Calculated properties

## triclinic Zn2In2GaGe [No. 2], P-1 ordering, 67% unlike pairs
DFT (LDA) results
electronic density of states near the Fermi level (within about 0.4 eV): 0.362 states/eV per atom

## orthorhombic Fe6GaAl5 [No. 65], AFM, alternating (001) planes
DFT (r2SCAN) results
electronic density of states near the Fermi level (within about 0.4 eV): 0.907 states/eV per atom
highest spin moment of any atom: 1.848 Bohr magnetons

## monoclinic Sc6SnGeSe4 [No. 12], using the Sc6SnGeS4 cell parameters
HSEsol results
electronic density of states near the Fermi level (within about 0.4 eV): 0.343 states/eV per atom

## tetragonal CrPt2Al [No. 123], using the CrPt2Ga cell parameters
DFT (r2SCAN) results
electronic density of states near the Fermi level (within about 0.4 eV): 0.331 states/eV per atom
Voigt–Reuss–Hill shear modulus: 91.28 GPa
Young's modulus (Voigt–Reuss–Hill average): 235.6 GPa
highest spin moment of any atom: 3.576 Bohr magnetons
Poisson's ratio (Voigt–Reuss–Hill average): 0.290
polycrystalline longitudinal sound velocity: 4.843 km/s

## PtPd2Cu9 [P4/mmm], -3% uniaxial strain along [100], other dimensions held
DFT-PBEsol results
electronic density of states near the Fermi level (within about 0.4 eV): 0.418 states/eV per atom
E(ε) − E(0): 8.676 meV/atom
applied uniaxial stress (σ > 0 for tension): -7.340 GPa

## orthorhombic Y2Pt [No. 62], (100) biaxial strain, ε = -2%
DFT (r2SCAN) results
electronic density of states near the Fermi level (within about 0.4 eV): 0.904 states/eV per atom
E(ε) − E(0): 7.488 meV/atom
average in-plane stress (tensile positive): -2.335 GPa

## Ti5Ru6 [Immm], -1% biaxial strain in the (100) plane
WC results
electronic density of states near the Fermi level (within about 0.4 eV): 0.705 states/eV per atom

## orthorhombic InAgO [No. 67], under an applied pressure of 2.5 GPa
DFT (LDA) results
electronic density of states near the Fermi level (within about 0.4 eV): 0.135 states/eV per atom

## Hf4Zn2Ga5 [P2/m]
hybrid DFT (HSE06) results
electronic density of states near the Fermi level (within about 0.4 eV): 0.308 states/eV per atom

## tetragonal CaAg2CuF8 [No. 82], using the BaAg2CuF8 cell parameters
DFT (LDA) results
electronic density of states near the Fermi level (within about 0.4 eV): 0.443 states/eV per atom
highest spin moment of any atom: 0.000 Bohr magnetons

## orthorhombic TaNbN2 [No. 25], Pmm2 ordering, 25% unlike pairs
hybrid DFT (HSE06) results
electronic density of states near the Fermi level (within about 0.4 eV): 0.092 states/eV per atom

## tetragonal FeIr2Al4 [No. 131]
DFT-PBEsol results
electronic density of states near the Fermi level (within about 0.4 eV): 0.358 states/eV per atom
E − E(I4/mmm ordering): -10.98 meV/atom

## monoclinic Sr2CaMgCu4Sb4 [No. 12], (001) biaxial strain, ε = -0.5%
hybrid DFT (HSE06) results
electronic density of states near the Fermi level (within about 0.4 eV): 0.053 states/eV per atom

## tetragonal Ru2VO6 [No. 136]
HISS results
electronic density of states near the Fermi level (within about 0.4 eV): 0.187 states/eV per atom

## CaIrP [Pmc21]
DFT (LDA) results
electronic density of states near the Fermi level (within about 0.4 eV): 0.561 states/eV per atom

## Ta2CrFe [P42/mmc]
v2-sregTM results
electronic density of states near the Fermi level (within about 0.4 eV): 0.691 states/eV per atom
spin polarisation of the electronic states near the Fermi level: 26.28 %
highest spin moment of any atom: 0.749 Bohr magnetons

## trigonal Zr2Nb3CrN6 [No. 156], AFM, alternating (0001) planes
DFT (r2SCAN) results
electronic density of states near the Fermi level (within about 0.4 eV): 0.394 states/eV per atom
highest spin moment of any atom: 2.508 Bohr magnetons
energy difference ΔE relative to the ferromagnetically initialised solution: -5.27 meV per Cr atom

## Fe2CoPt3 [Cmmm]
DFT (r2SCAN) results
electronic density of states near the Fermi level (within about 0.4 eV): 0.645 states/eV per atom
spin polarisation of the electronic states near the Fermi level: -53.96 %
highest spin moment of any atom: 3.323 Bohr magnetons

## orthorhombic Mg5SnSe4Te2 [No. 25]
DFT (r2SCAN) results
electronic density of states near the Fermi level (within about 0.4 eV): 0.192 states/eV per atom

## La10Ag8ZnPt [I4/mmm]
r2SCAN+SOC results
electronic density of states near the Fermi level (within about 0.4 eV): 0.913 states/eV per atom

## orthorhombic CuCoSnTe4 [No. 74]
DFT-PBEsol results
electronic density of states near the Fermi level (within about 0.4 eV): 0.515 states/eV per atom
Voigt–Reuss–Hill shear modulus: 23.48 GPa
Young's modulus (Voigt–Reuss–Hill average): 62.84 GPa
Poisson's ratio (Voigt–Reuss–Hill average): 0.338
polycrystalline longitudinal sound velocity: 3.684 km/s
polycrystalline transverse sound velocity: 1.823 km/s

## orthorhombic TiNi5Cu10 [No. 65]
TM results
electronic density of states near the Fermi level (within about 0.4 eV): 0.723 states/eV per atom

## cubic rhenium ditelluride [No. 205]
rev-vdW-DF2 results
electronic density of states near the Fermi level (within about 0.4 eV): 1.086 states/eV per atom
total energy per atom referenced to the 2H (trigonal prismatic) polymorph: 35.72 meV/atom

## Ba7Sb3N2 [I4/mmm], at 3 GPa
DFT-PBEsol results
electronic density of states near the Fermi level (within about 0.4 eV): 0.469 states/eV per atom